BaMg2Ga2N4 in P4/m was studied in r²SCAN, where its enthalpy of formation equals -0.80 eV per atom. In2Zr6C3S6 in P-31m was studied in r²SCAN, where its enthalpy of formation equals -1.31 eV per atom. Within r²SCAN, TiNbWPb in I4/mmm is found to have an enthalpy of formation of -0.02 eV per atom. IrCuGa3 in P3m1 was studied in r²SCAN, where its enthalpy of formation equals -0.35 eV per atom.